We ran rev-vdW-DF2 on the (0 0 1) facet of TiHf$_2$C$_3$ in I4/mmm (13.5 Å thick) and found that its calculated electronic band gap is 0.00 eV.